DFT results

compound & symmetry & functional & remark & formation energy from the elements [eV per atom] \\
\hline
yttrium copper sulfide (YCuS2) & #156 & HSE06 & - & -1.61 \\
iridium mercury selenide (IrHgSe4) & #10 & HSE06 & doubtful: it includes the strain energy of another functional's geometry & -0.23 \\